Computed values

| crystal | symmetry | case | method | remark | result |
|---|---|---|---|---|---|
| wurtzite AlN | No. 186 | vacant N site adjacent to an O substitutional on N, charge +1, spin 1/2, about Cs symmetry, nucleus: O with 4 Al at 1.90 to 1.99 Å, part of the defect, 1.99 Å from the atom with the most spin | DD-PBE0 on HSE06 geometries | - | ¹⁷O A_iso -106 MHz; electron–nuclear dipolar coupling constant T for ¹⁷O (A∥ = A_iso + 2T) -7.80 MHz; C_Q(¹⁷O) 0.79 MHz; Voronoi atomic spin population ρ 0.070 electrons |
| alpha-quartz SiO₂ | - | Se substitutional on O, charge -1, spin 1/2, about C1 symmetry, nucleus: O with 2 Si at 1.59 to 1.67 Å, 1.67 Å from the atom with the most spin | PBEsol on HSE06 geometries | this charge is never the stable one | ¹⁷O A_iso -22.5 MHz; electron–nuclear dipolar coupling constant T for ¹⁷O (A∥ = A_iso + 2T) -2.11 MHz; C_Q(¹⁷O) -4.92 MHz; Voronoi atomic spin population ρ 0.018 electrons |
| ZnGaInO₄ | No. 10 | Co substitutional on Ga, Ga and Zn ordered in rows, charge 0, spin 2, about Cs symmetry, nucleus: O with 1 Co at 1.98 Å and 3 In at 2.20 to 2.22 Å, 1.98 Å from the atom with the most spin | HSE | - | ¹⁷O A_iso -15.6 MHz; electron–nuclear dipolar coupling constant T for ¹⁷O (A∥ = A_iso + 2T) -3.70 MHz; C_Q(¹⁷O) -0.91 MHz; quadrupole asymmetry parameter 0.37; Voronoi atomic spin population ρ 0.115 electrons; l = 0 projected spin population in the atom's PAW sphere 0.008 electrons |
| rutile TiO₂ | No. 136 | vacant Ti site, charge 0, spin 1, about C1 symmetry, nucleus: O with 1 O at 1.21 Å, part of the defect and with the most spin | HSE | the state is in doubt | ¹⁷O A_iso -43.8 MHz; electron–nuclear dipolar coupling constant T for ¹⁷O (A∥ = A_iso + 2T) 50.0 MHz; C_Q(¹⁷O) -8.34 MHz; quadrupole asymmetry parameter 0.19; Voronoi atomic spin population ρ 1.051 electrons; l = 0 projected spin population in the atom's PAW sphere 0.016 electrons |
| monoclinic ZrO₂ | No. 14 | Si substitutional on Zr, charge +1, spin 1/2, about C1 symmetry, nucleus: O with 1 Si at 1.62 Å and 2 Zr at 2.17 to 2.19 Å, 2.73 Å from the atom with the most spin | HSE | - | ¹⁷O A_iso -5.73 MHz; electron–nuclear dipolar coupling constant T for ¹⁷O (A∥ = A_iso + 2T) -3.03 MHz; C_Q(¹⁷O) -2.75 MHz; quadrupole asymmetry parameter 0.86; Voronoi atomic spin population ρ 0.015 electrons; l = 0 projected spin population in the atom's PAW sphere 0.001 electrons |
| B4 ZnO | - | Au substitutional on Zn, charge +2, spin 1/2, about Cs symmetry, nucleus: O with 4 Zn at 1.94 to 1.98 Å, 3.09 Å from the atom with the most spin, mean of 2 alike | HSE | - | ¹⁷O A_iso -4.27 MHz; electron–nuclear dipolar coupling constant T for ¹⁷O (A∥ = A_iso + 2T) -5.12 MHz; C_Q(¹⁷O) -0.59 MHz; quadrupole asymmetry parameter 0.42; Voronoi atomic spin population ρ 0.028 electrons; l = 0 projected spin population in the atom's PAW sphere 0.001 electrons |
| ordered Hf₀.₅Zr₀.₅O₂ | No. 7 | Ti substitutional on Hf, polar orthorhombic phase, Hf and Zr in alternate (001) planes, charge -2, spin 1, about C1 symmetry, nucleus: O with 1 Zr at 2.03 Å, 1 Hf at 2.06 Å and 1 Ti at 2.15 Å, 2.15 Å from the atom with the most spin | r2SCAN on HSE06 geometries | in a test radical the isotropic part was over 25% off the all-electron value | ¹⁷O A_iso 1.82 MHz; electron–nuclear dipolar coupling constant T for ¹⁷O (A∥ = A_iso + 2T) 0.23 MHz |
| sapphire (Al₂O₃) | - | Fe substitutional on Al, charge +2, spin 3/2, about C3 symmetry, nucleus: O with 3 Al at 1.90 to 2.03 Å and 1 Fe at 1.91 Å, 1.91 Å from the atom with the most spin, mean of 3 alike | DD-PBE0 on HSE06 geometries | - | ¹⁷O A_iso -2.78 MHz; electron–nuclear dipolar coupling constant T for ¹⁷O (A∥ = A_iso + 2T) 5.12 MHz; C_Q(¹⁷O) -5.93 MHz; Voronoi atomic spin population ρ -0.061 electrons |
| monoclinic HfO2 | P21/c | Co on Hf's site, charge -2, spin 3/2, about C1 symmetry, nucleus: O with 2 Hf at 1.98 to 2.05 Å and 1 Co at 2.09 Å, 2.09 Å from the atom with the most spin | PBEsol on HSE06 geometries | - | ¹⁷O A_iso -14.8 MHz; electron–nuclear dipolar coupling constant T for ¹⁷O (A∥ = A_iso + 2T) -3.09 MHz; C_Q(¹⁷O) -1.65 MHz; Voronoi atomic spin population ρ 0.049 electrons |
| alpha-quartz GeO₂ | - | N substitutional on O, charge 0, spin 1/2, about C1 symmetry, nucleus: O with 2 Ge at 1.74 Å, 2.96 Å from the atom with the most spin | DD-PBE0 on HSE06 geometries | - | ¹⁷O A_iso -3.62 MHz; electron–nuclear dipolar coupling constant T for ¹⁷O (A∥ = A_iso + 2T) -1.16 MHz; C_Q(¹⁷O) -7.70 MHz; Voronoi atomic spin population ρ 0.006 electrons |
| beta-Ga2O3 | C2/m | Mg on Ga's site next to interstitial H, charge +1, spin 1/2, on the Ga site with 6 O at a mean 2.00 Å, about C1 symmetry, nucleus: O with 3 Ga at 1.84 to 1.97 Å, 3.04 Å from the atom with the most spin | HSE | - | ¹⁷O A_iso -3.97 MHz; electron–nuclear dipolar coupling constant T for ¹⁷O (A∥ = A_iso + 2T) -4.07 MHz; C_Q(¹⁷O) 4.69 MHz; quadrupole asymmetry parameter 0.44; Voronoi atomic spin population ρ 0.021 electrons; l = 0 projected spin population in the atom's PAW sphere 0.001 electrons |
| zircon-type HfSiO₄ | - | vacant O site adjacent to a vacant O site, charge -1, spin 1/2, about C1 symmetry, nucleus: O with 1 Si at 1.62 Å and 2 Hf at 2.23 to 2.27 Å, 2.27 Å from the atom with the most spin | DD-PBE0 on HSE06 geometries | this charge is never the stable one | ¹⁷O A_iso -20.0 MHz; electron–nuclear dipolar coupling constant T for ¹⁷O (A∥ = A_iso + 2T) -1.62 MHz; C_Q(¹⁷O) 2.97 MHz; Voronoi atomic spin population ρ 0.025 electrons |
| A-La₂O₃ | - | H interstitial, charge 0, spin 1/2, about D3d symmetry, nucleus: O with 4 La at 2.35 to 2.44 Å and 1 H at 2.47 Å, 2.47 Å from the atom with the most spin, mean of 6 alike | PBEsol on HSE06 geometries | this charge is never the stable one | ¹⁷O A_iso -7.80 MHz; electron–nuclear dipolar coupling constant T for ¹⁷O (A∥ = A_iso + 2T) -10.0 MHz; C_Q(¹⁷O) -0.48 MHz; Voronoi atomic spin population ρ 0.062 electrons |
| sinoite (Si₂N₂O) | - | H interstitial adjacent to a C substitutional on N, charge -1, spin 1/2, about C1 symmetry, nucleus: O with 2 Si at 1.60 to 1.64 Å, 2.34 Å from the atom with the most spin | HSE | this charge is never the stable one | ¹⁷O A_iso -41.7 MHz; electron–nuclear dipolar coupling constant T for ¹⁷O (A∥ = A_iso + 2T) -7.76 MHz; C_Q(¹⁷O) -5.31 MHz; quadrupole asymmetry parameter 0.52; Voronoi atomic spin population ρ 0.047 electrons; l = 0 projected spin population in the atom's PAW sphere 0.005 electrons |
| cubic In₂O₃ | - | vacant In site adjacent to a Ti substitutional on In, charge -1, spin 1/2, on the In site with 6 O at a mean 2.18 Å and the In site with 6 O at a mean 2.19 Å, about C1 symmetry, nucleus: O with 3 In at 2.11 to 2.12 Å, 3.04 Å from the atom with the most spin | r2SCAN on HSE06 geometries | this charge is never the stable one; in a test radical the isotropic part was over 25% off the all-electron value | ¹⁷O A_iso -16.6 MHz; electron–nuclear dipolar coupling constant T for ¹⁷O (A∥ = A_iso + 2T) -13.2 MHz |